DFT results

Calculations on a substitutional Fe dopant (FeC) in diamond (carbon) (charge -1, spin 1/2, about C3v symmetry, nucleus: C with 3 C at 1.49 to 1.52 Å and 1 Fe at 1.75 Å, 1.75 Å from the atom with the most spin, mean of 3 alike) with HSE06 yield a principal ¹³C hyperfine value (smallest in size) of -15.1 MHz, a principal ¹³C hyperfine value (middle in size) of -17.6 MHz, a principal ¹³C hyperfine value (largest in size) of -17.7 MHz and a core-polarization part of the isotropic ¹³C hyperfine coupling of 2.40 MHz.
Calculations on a complex of P incorporated on the Si sublattice and a C-on-Si antisite defect (PSi–CSi) in 4H-silicon carbide (4H polytype, charge 0, spin 1/2, on the quasi-cubic site of Si and the quasi-cubic site of Si, about C1 symmetry, nucleus: C with 1 P at 1.71 Å and 2 Si at 1.82 to 1.83 Å, 2.64 Å from the atom with the most spin) with HSE06 (remark: this charge is never the stable one) yield a principal ¹³C hyperfine value (smallest in size) of 38.5 MHz, a principal ¹³C hyperfine value (middle in size) of 38.7 MHz, a principal ¹³C hyperfine value (largest in size) of 49.1 MHz and a core-polarization part of the isotropic ¹³C hyperfine coupling of -2.53 MHz.